Task: estimate the r2SCAN+rVV10 result for the reaction CF3C2H4SH → C3H4F3S* + H* (by S-H scission, opening one of the surface's Si-O bonds) on amorphous SiO$_{2}$ with a methylated surface, used as a model of SiOCH, having 2.8 Si-CH$_{3}$ and 1.4 OH per square nanometer (1.45 nm² periodic slab model) (remark: this method missed its lab check on barriers; one patch of a glass that a learned potential made; the slab may have a lower form).
Answer: activation barrier (from the adsorbed state) 1.44 eV and transition-state energy (relative to the separated reactants) 0.70 eV

Task: estimate the r2SCAN+rVV10 on rescaled rev-vdW-DF2 geometries result for N in place of one Si atom in the top plane of the Si-terminated PtSi(011) surface (axes b < a < c, N relaxes off the site) (remark: the same calculation in rev-vdW-DF2 missed its lab check on pure metals; reference state: a whole plane shifted sideways, so it may depend on the slab's size).
Answer: segregation energy (from the like site 5.1 Å deep, negative if this site is favored) -0.46 eV

Task: estimate the scalar-relativistic PBE0 result for a two-atom system of uncharged Mg and Tl in free space (lowest electronic state found, head-on collision, vs. center-of-mass energy) (remark: not checked against measurements; lacks spin-orbit coupling, which matters here).
Answer: distance of closest approach (at 1 eV) 2.227 Å, distance of closest approach (at 3 eV) 1.990 Å, distance of closest approach (at 10 eV) 1.659 Å, distance of closest approach (at 30 eV) 1.352 Å, distance of closest approach (at 100 eV) 1.056 Å and distance of closest approach (at 300 eV) 0.805 Å

Q: What does r2SCAN+rVV10 on r2SCAN geometries give for one impact of a neutral 6.8 eV Xe atom on clean (111) surface of platinum (incident axis tilted 30° from the surface normal, two top-layer Pt atoms 1.38 and 1.12 Å off axis, slab T = 0 K, at the time step of largest force on the projectile) (remark: not checked against measurements; one trajectory, not a mean)?
A: The potential energy (relative to the slab at rest and the projectile far away) is 2.91 eV.